Calculated properties

At the HSE level, $\mathrm{Sn_{Ga}}$ in zinc-blende gallium antimonide (q = +1) shows a distance from Sn to Sb (the 4 nearest Sb) of 2.79 Å and a stretching force constant between Sn and Sb (the 4 nearest Sb) of 6.2 eV/Å².